Calculated properties

Task: estimate the PBE0-D3(BJ)/SMD//B3LYP-D4 result for the aqueous cleavage of the Ge-Si bond of GeH2(SiH3)-SiH3 (a cluster model of SiGe) by F⁻ (6 further explicit waters, etchant at 1 mol/L, direct path with no adduct) (remark: this method missed its lab check; no saddle was found, so a constrained structure stands in for it).
Answer: Gibbs energy of the first transition state relative to the separated reactants (Ge-F forms and Ge-Si breaks, 25 °C) 164.8 kJ/mol and Gibbs energy of the second transition state relative to the separated reactants (Ge-O forms, 25 °C) 168.8 kJ/mol

Task: estimate the ωB97M-V/C-PCM//B3LYP-D4 result for the BF₂-OSi(OH)₃ + H₂F₃⁻ reaction in water (B–O cleavage, borosilicate glass cluster model) (3 added explicit waters, c(etchant) = 1 mol/L, along the associative path) (remark: this method missed its lab check; no saddle was found, so a constrained structure stands in for it).
Answer: Gibbs energy of the first transition state relative to the separated reactants (B-O forms and 2 H transfers, 25 °C) 14.6 kJ/mol

Task: estimate the r2SCAN-D4/SMD//B3LYP-D4 result for the corner-site SiF-Si bond of a Si10 cluster model of H-terminated Si(111), oxidized in water by ClO⁻ (3 additional explicit water molecules, 1 M etchant, stepwise oxidation) (remark: this method missed its lab check; the vibrations don't confirm a saddle).
Answer: Gibbs energy of the first transition state relative to the separated reactants (Si-O forms, 25 °C) 42.7 kJ/mol

Task: estimate the ωB97M-V/C-PCM//B3LYP-D4 result for the aqueous cleavage of the Si-B bond of SiF3-BH3⁻ (a cluster model of boron-doped silicon) by HF (3 added explicit waters, c(etchant) = 1 mol/L, along the associative path) (remark: this method missed its lab check; in ωB97M-V/SMD it lies below a neighboring minimum, so is no barrier from that side).
Answer: Gibbs energy of the first transition state relative to the separated reactants (Si-F forms and H transfer, 25 °C) 85.3 kJ/mol

Task: estimate the PBE0-D3(BJ)/SMD//B3LYP-D4 result for the aqueous cleavage of the Al-O bond of Al(OH)2(H2O)-OAl(OH)2(H2O) (a cluster model of Al2O3) by HCl (3 further explicit waters, etchant at 1 mol/L, its parts already together, a path on which the metal first binds the new group) (remark: this method missed its lab check; includes the metal's uptake of water; the metal may hold too few waters; forms with a further bridge, which can be much lower, were left out).
Answer: Gibbs energy of the first transition state relative to the separated reactants (Al-Cl forms and H transfer, 25 °C) -20.7 kJ/mol, Gibbs energy of the intermediate relative to the separated reactants (with the bond whole and a new group other than water on the metal, 25 °C) -35.1 kJ/mol and Gibbs energy of the product complex relative to the separated reactants (25 °C) -16.9 kJ/mol

Task: estimate the ωB97M-V/C-PCM//B3LYP-D4 result for the aqueous oxidation of the Si-C bond of Si(OH)2F-CH3 (a cluster model of a low-k organosilicate) by peracetic acid (3 further explicit waters, etchant at 1 mol/L, multistep oxidation) (remark: this method missed its lab check; in ωB97M-V/SMD it lies below a neighboring minimum, so is no barrier from that side).
Answer: Gibbs energy of the first transition state relative to the separated reactants (Si-O forms and H transfer, 25 °C) 72.2 kJ/mol

Q: What does r2SCAN-D4/SMD//B3LYP-D4 give for the aqueous cleavage of the Si-Si bond of Si(SiH3)2F-SiH3 (a cluster model of silicon) by HF2⁻ with NH4⁺ (3 further explicit waters, etchant at 1 mol/L, its parts already together, associative path) (remark: this method missed its lab check; no saddle was found, so a constrained structure stands in for it)?
A: The Gibbs energy of the first transition state relative to the separated reactants (Si-F forms and H transfer, 25 °C) is 42.1 kJ/mol.

Task: estimate the LC-ωPBE-D3(BJ)/SMD//B3LYP-D4 result for the aqueous cleavage of the Si-N bond of Si(SiH3)3-NHSiH3 (a cluster model of silicon-rich nitride) by water (3 further explicit waters, in pure water, associative path) (remark: this method missed its lab check; in ωB97M-V/SMD it lies below a neighboring minimum, so is no barrier from that side).
Answer: Gibbs energy of the first transition state relative to the separated reactants (Si-O forms and 2 H transfers, 25 °C) 104.0 kJ/mol and Gibbs energy of the second transition state relative to the separated reactants (Si-N breaks and H transfer, 25 °C) 99.0 kJ/mol